DFT results

the asymmetric 48.6° grain boundary (2 -5 0)/(-14 -1 8) (Σ87) in fcc Rh by RPBE (remark: not checked against measurements) -> excess energy of the grain boundary per unit area 1.52 J m⁻²
the reaction Al(N(CH3)2)2I* → Al(N(CH3)2)I* + N(CH3)2* on Al-terminated θ-CuAl2(001) by r²SCAN+rVV10//rev-vdW-DF2 (remark: the same calculation in rev-vdW-DF2 missed its lab check) -> transition-state energy relative to the adsorbed reactant 1.16 eV, transition-state energy referenced to the vapor-phase reactant -1.94 eV
clean (001) surface of C54-TiSi2, reaction Mo(C6H6)2 → C12H11Mo* + H* (by C-H scission), 1.57 nm² cell, gas at 10 Pa by transition-state theory on r²SCAN+rVV10 (remark: this method missed its lab check on sticking probabilities; a lower, reacted state exists; a structure isn't fully relaxed; the saddle may be that of another motion; the slab has a lower form) -> log10 of net reaction events per site per second at 150 °C, disregarding competing reactions -7.2, log10 of net reaction events per site per second at 250 °C, disregarding competing reactions -5.7, log10 of net reaction events per site per second at 350 °C, disregarding competing reactions -4.7, log10 of net reaction events per site per second at 450 °C, disregarding competing reactions -3.9
aqueous cleavage of the Si-O bond of Si(OPO(OH)2)(OSiH3)2-OSiH3 (a cluster model of SiO2) by HF, 3 further explicit waters, etchant at 1 mol/L, associative path by ωB97M-V/SMD//B3LYP-D4 (remark: this method missed its lab check) -> Gibbs free energy of the reactant complex relative to the separated reactants at 25 °C -2.6 kJ mol⁻¹, relative Gibbs energy of TS1 (Si-F bond forming and H transfer, 25 °C, separated reactants taken as zero) 31.4 kJ mol⁻¹, relative Gibbs energy of intermediate 1 (adduct, 25 °C, separated reactants = 0) 8.4 kJ mol⁻¹, ΔG of TS2 vs. separated reactants (H transfer, 25 °C) 19.1 kJ mol⁻¹, Gibbs free energy of the second intermediate (adduct) relative to the separated reactants at 25 °C 17.8 kJ mol⁻¹, relative Gibbs energy of TS3 (Si-O scission, 25 °C, separated reactants = 0) 23.2 kJ mol⁻¹
the aqueous equilibrium [Ru(H2O)6]³⁺ + C3H5O3⁻ ⇌ [Ru(C3H5O3)(H2O)4]²⁺ + 2 H2O, ligand, in any protonation state: L-lactate by PBE0-D3(BJ)/SMD//B3LYP-D4 with 12 explicit outer waters (remark: the same calculation in ωB97M-V/SMD missed its lab check; the method's mean absolute error on like measurements is 2.2 log units; a structure keeps a stray imaginary mode) -> log stability constant (log₁₀ K) at 25 °C 7.4
pristine RuAl (110) facet, C atom (bonded to 3 C and Ru; one of 2 alike) of intact adsorbed tricarbonyl(2,3-dimethylbutadiene)ruthenium, coverage 1.00 per nm² by r²SCAN ΔSCF on r²SCAN+rVV10 geometries (remark: not checked against measurements; at best metastable, as a reacted form is lower; a charge-transfer final state, so the main line may lie higher) -> core-level C 1s binding-energy shift (relative to C bonded to 3 C and Ru in gaseous Ru(dmbd)(CO)3, after adding the adsorbate-free surface's work function) -1.67 eV, final-state (screening) part of the C 1s shift (relative to C bonded to 3 C and Ru in gaseous Ru(dmbd)(CO)3, after adding the adsorbate-free surface's work function) -1.97 eV
RP-structured Sr2TiO4, (001) film clamped to the lattice of SrMoO3, space group Fmm2, the ideal Ruddlesden-Popper cell's axes a ≤ b by DFT-PBEsol (remark: not checked against measurements; functionals disagree on how polar it is; the cell is polar, so this may be a frozen ferroelectric's response; its symmetry isn't settled) -> point-charge polarization with formal ionic charges 7.9 μC/cm2
the gas-phase dissociative ionization e⁻ + InMe(vinyl) → InMe + C2H3⁺ + 2 e⁻ by ωB97M-V//ωB97X-D3(BJ) (remark: not checked against measurements) -> thermodynamic energy threshold E_thr at 0 K 9.91 eV
CH4 on unpassivated, bare Ta(110), coverage 0.81 per nm², intact by r²SCAN+rVV10 (remark: this method missed its lab check) -> adsorption energy (negative if bound) -0.13 eV
atomic I adlayer on Mo/N-terminated β-Mo2N(001), 1.08 nm² cell by RPBE//rev-vdW-DF2 (remark: not checked against measurements) -> adsorbate formation energy averaged over the layer, 0.9 nm⁻², with the chemical potential set by I2(g) -2.06 eV, adsorbate formation energy averaged over the layer, 1.9 nm⁻², with the chemical potential set by I2(g) -2.06 eV, adsorbate formation energy averaged over the layer, 2.8 nm⁻², with the chemical potential set by I2(g) -1.97 eV, adsorbate formation energy averaged over the layer, 3.7 nm⁻², with the chemical potential set by I2(g) -1.92 eV, adsorbate formation energy averaged over the layer, 4.6 nm⁻², with the chemical potential set by I2(g) -1.85 eV, adsorbate formation energy averaged over the layer, 5.6 nm⁻², with the chemical potential set by I2(g) -1.79 eV
Si at the Ru(0001)/TiN(111) coincidence interface with Ti-terminated TiN, one solute atom per 1.01 nm², matched at 16:13 surface cells, rotated by 13.9°, TiN strained by 0.3% and 0.3% by RPBE (remark: the same calculation in r2SCAN missed its lab check; an idealized interface, with no sites tried inside the TiN; the conductor would break within itself first) -> change in ideal work of separation per segregant atom, Rice-Wang thermodynamic model, segregant on the Ru fracture surface (negative if embrittling) -0.47 eV
2 H added to a Zn vacancy near the interface of a-Al2O3 deposited on a-InGaZn4O7, 2.4 Å into the amorphous InGaZn4O7 from interface 1 by HISS (remark: one site in one model; includes a wider rearrangement of the stack; not checked against measurements) -> binding energy of 2 H relative to free atoms (positive = bound), in charge state 0 before and after 10.72 eV, total detachment energy of 2 H to free atoms, Fermi level at the valence band edge of amorphous InGaZn4O7 11.51 eV, total energy gain from adding 2 free H atoms, with the Fermi level in the middle of the gap of amorphous InGaZn4O7 9.43 eV, total detachment energy of 2 H to free atoms, Fermi level at the conduction band edge of amorphous InGaZn4O7 6.03 eV
H-covered GaN(0001), reaction GeH4(g) + H* → GeH3* + H2(g) (exchange with a surface group; the molecule's H atom bonds to the surface group's H atom, and the rest of the molecule stays on the surface) at a surface Ga atom, H on three top atoms in four, 1.05 nm² cell by transition-state theory on HSE06-D3(BJ)//r²SCAN+rVV10 (remark: not checked against measurements) -> log10 of the number of barrier crossings per second per free site from the gas at 1 Torr, 700 °C 0.0, log10 of the number of barrier crossings per second per free site from the gas at 1 Torr, 900 °C 0.7, log10 of the number of barrier crossings per second per free site from the gas at 1 Torr, 1100 °C 1.3, base-10 logarithm of the rate constant (s⁻¹) at 700 °C, with the adsorbed state as the initial state 5.2, base-10 logarithm of the rate constant (s⁻¹) at 900 °C, with the adsorbed state as the initial state 6.5, base-10 logarithm of the rate constant (s⁻¹) at 1100 °C, with the adsorbed state as the initial state 7.4
[Ce(C5H7O2)(OH)(H2O)5]+ in water, dodecahedral, doublet, ligand bound by 2 carbonyl O; ligand, in any protonation state: acetylacetonate by ωB97M-V/SMD//B3LYP-D4 with no outer waters -> lowest Wiberg bond order from Ce to the ligand's carbonyl O 0.35, highest Wiberg bond order from Ce to the ligand's carbonyl O 0.39, cerium–hydroxo Wiberg bond order (WBO) 0.85, smallest Wiberg bond order among the Ce–OH2 bonds 0.25, largest Ce–water Wiberg bond order 0.27
NiSi(010) (clean surface, Pnma indexing, b = shortest axis), C atom (bonded to H and 2 C, and to Si of the surface) of intact adsorbed thiophene, coverage 0.89 per nm² by r²SCAN+rVV10 (remark: the thin slab distorts; the surface is metastable, as it has a lower form) -> r(C-H) 1.09 Å, minimum C–C bond length 1.51 Å, longest C–C bond length 1.56 Å, r(C_ads–Si_surf) 1.94 Å, vertical distance above the highest heavy atom of the adsorbate-free surface 1.8 Å
aqueous-phase reaction of HF with Si(SiH3)2(OH)-SiH3 (Si cluster model) that breaks the Si-Si bond, 2 further explicit waters, etchant at 1 mol/L, associative path by r²SCAN-D4/SMD//B3LYP-D4 (remark: this method missed its lab check) -> Gibbs free energy of the reactant complex relative to the separated reactants at 25 °C 14.8 kJ mol⁻¹, free energy of activation from the separated reactants to the first transition state at 25 °C (Si–F bond formation with 2 hydrogen transfers) 59.7 kJ mol⁻¹, free energy ΔG of the reaction intermediate referenced to infinitely separated reactants (adduct, 25 °C) 58.1 kJ mol⁻¹, Gibbs free energy of TS2 (Si–Si cleavage with 2 H transfers) relative to the separated reactants at 25 °C 102.8 kJ mol⁻¹, Gibbs free energy change from the separated reactants to the product complex at 25 °C -77.1 kJ mol⁻¹